Task: estimate the r2SCAN+rVV10 result for tetragonal AuGaTe2 (No. 122).
Answer: G 21 GPa and Young's modulus (Y) 56 GPa

Q: What does r2SCAN+rVV10 give for TiTaS4 (P2/m)?
A: The transport spin polarization (negative if minority spins dominate) is 0.00 %, the Fermi velocity (RMS average) is 5.07 10⁵ m/s, the lowest plasma frequency ωp along any direction is 1.24 eV, the product of bulk resistivity and electron mean free path is 20.2 10⁻¹⁶ Ω m², the product of bulk resistivity and mean free path along the most favourable axis is 12.8 10⁻¹⁶ Ω m² and the resistivity × electron MFP, worst axis is 156.9 10⁻¹⁶ Ω m².

Task: estimate the r2SCAN, with independent particles result for WIrB4 (P-6m2).
Answer: 193 nm k value of the film 1.88, n_film(193 nm) 2.04 and thickness for OD 3 at 193 nm 56 nm

Q: What does hybrid DFT (HSE06) give for ZnBeTe2 (P3m1)?
A: The computed smallest valence-to-conduction band separation at the same k-point is 2.61 eV.

Task: estimate the HSE06 with spin-orbit coupling where it matters, over all directions result for ScInS2 (R-3m).
Answer: effective mass of electrons 0.69 mₑ

Q: What does DD-r2SCANH with spin-orbit coupling give for triclinic CaGeP2S6 (No. 1)?
A: The energy by which the lowest direct gap exceeds the band gap with the DD-r2SCANH functional is 0.53 eV.

Task: estimate the Boltzmann equation in r2SCAN result for ZrSnO4 (Pmmm) (temperature: 300).
Answer: orientation-averaged phonon thermal conductivity at 300 K from r²SCAN Boltzmann transport calculations 23.63 W/(m K), lattice thermal conductivity along the least conductive direction at 300 K (r2SCAN) 20.1 W/(m K), κL anisotropy (max/min) at 300 K from the r²SCAN phonon BTE 1.51, average phonon linewidth-to-frequency ratio at 300 K from the Boltzmann transport equation with r2SCAN 1.34 % and r2SCAN BTE coherent share of κ_lat at 300 K 2.10 %

Task: estimate the DFT (r2SCAN) result for Ti2InN (P63/mmc).
Answer: cell volume per atom 14.3 Å^3/atom

Q: What does r2SCAN+U give for monoclinic CrLiO4Pd (No. 10)?
A: The volumetric mass density is 5.17 g cm⁻³ and the ΔE vs. competing phases is 71 meV/atom.

Q: What does DFT (r2SCAN) give for cubic tricopper arsenide (No. 220)?
A: The net magnetization is 0.00 μB per atom.

Q: What does GW (G0W0@r2SCAN) give for rhombohedral InNaSe2 (No. 166)?
A: The computed band gap is 2.27 eV.

Q: What does r2SCAN+rVV10, for the best-conducting or the mean polarisation give for K2In2BiAs (P4mm)?
A: The photon energy at which the interband ε2 reaches 1 for the best-conducting or the mean polarization is 0.53 eV.